{"compound": "Hg2SeTe", "space_group": "P-4m2", "system": "(100) surface, 20.2 Å film", "method": "DFT (PBEsol)", "work function [eV]": 4.96}
{"compound": "hexagonal Rh₃Ru", "space_group": "P6₃/mmc, no. 194", "system": "(0001) surface, 4.3 Å film", "method": "r2SCAN meta-GGA", "work function [eV]": 5.21}
{"compound": "Zn₂Ag₂La", "system": "film with its surfaces parallel to the (100) planes, about 8 Å thick (on the ordered crystal's own axes), with Au for the outermost Ag", "method": "HSE06 hybrid DFT", "work function [eV]": 3.53}
{"compound": "monoclinic NiPd₂F₈", "space_group": "C2/m, no. 12", "system": "(100) surface, 4.5 Å film", "method": "DFT (PBEsol)", "remark": "not the ground state; doubtful", "work function [eV]": 7.62}
{"compound": "tetragonal AlZn₂Ti₅", "space_group": "I4/mmm, no. 139", "system": "(100) surface, 5.9 Å film", "method": "r2SCAN meta-GGA", "work function [eV]": 3.84}
{"compound": "tetragonal AlFe₂", "space_group": "I4/mmm, no. 139", "system": "(100) surface, 7.2 Å film", "method": "DFT (PBEsol)", "work function [eV]": 3.96}
{"compound": "monoclinic InAg₈Au₂", "space_group": "C2/m, no. 12", "system": "(001) surface, 6.2 Å film", "method": "AM05", "work function [eV]": 4.17}
{"compound": "tetragonal GaZn₂Ti₃", "space_group": "P4/mmm, no. 123", "system": "(110) surface, 5.9 Å film", "method": "HSE06 hybrid DFT", "work function [eV]": 3.84}
{"compound": "tetragonal Cu₂Ag₃", "space_group": "P4mm, no. 99", "system": "(110) surface, 8.1 Å film", "method": "MS-PBEl", "work function [eV]": 4.27}
{"compound": "tetragonal Sn₄Au₅", "space_group": "I4/m, no. 87", "system": "(001) surface, 8.1 Å film", "method": "r2SCAN meta-GGA", "work function [eV]": 4.47}
{"compound": "tetragonal TaTi", "space_group": "P4/nmm, no. 129", "system": "(001) surface, 12.9 Å film", "method": "DFT (PBEsol)", "work function [eV]": 3.36}
{"compound": "tetragonal Sn₃Y₄La₂O₂", "space_group": "I4/mmm, no. 139", "system": "(101) surface, 4.6 Å film", "method": "HSE06 hybrid DFT", "work function [eV]": 2.68}
{"compound": "Fe3Co3Ni", "space_group": "I4mm", "system": "(110) surface, 3.5 Å film", "method": "DFT (PBEsol)", "work function [eV]": 4.65}
{"compound": "rhombohedral CuNi₂Ru", "space_group": "R3m, no. 160", "system": "(112̄0) surface, 5.1 Å film", "method": "DFT (PBEsol)", "work function [eV]": 4.58}
{"compound": "Pt2Pd", "space_group": "I4/mmm", "system": "(110) surface, 7.8 Å film", "method": "r2SCAN meta-GGA", "work function [eV]": 5.46}
{"compound": "tetragonal Hf₅N₄", "space_group": "I4/m, no. 87", "system": "(100) surface, 7.1 Å film", "method": "r2SCAN+D3(BJ)", "work function [eV]": 2.69}